Computed values

Task: estimate the r²SCAN with spin-orbit coupling result for sulvanite-type Cu₃NbTe₄.
Answer: r2SCAN valence-band split-off energy 0.261 eV, VBM spin splitting (r2SCAN) 2 meV, conduction-band-edge spin splitting calculated with r²SCAN 2 meV, Rashba coupling strength αR at the bottom of the conduction band in r2SCAN 0.11 eV Å and fraction of the CBM spin texture along a single axis (r2SCAN) 50 %